Simulation summary

Calculations on Na2ZnGe2S6 (space group Cc) with r2SCAN meta-GGA yield a highest polar longitudinal optical phonon frequency of 443 1/cm.
Calculations on calcium hexaluminate (space group P63mc) (at 300 K) with r2SCAN meta-GGA yield a 50% thermal conductivity accumulation frequency at 100 nm grain size of 234 1/cm and a 90% thermal conductivity accumulation frequency at 100 nm grain size of 490 1/cm.
With r2SCAN+rVV10, we obtain for SrCa3Te4 (space group Cmmm) a constant-volume specific heat (Cv, 298 K) of 0.269 kJ/(kg K).
With r2SCAN meta-GGA, we obtain for Cs2Li2SiO4 (space group P-1) (at 300 K) a third- to second-order force ratio F_3/F_2 in percent at classical thermal displacements of 18, a percentage contribution of four-phonon processes to the scattering of heat-carrying phonons of 10 and an off-diagonal contribution to lattice thermal conductivity in percent of 20.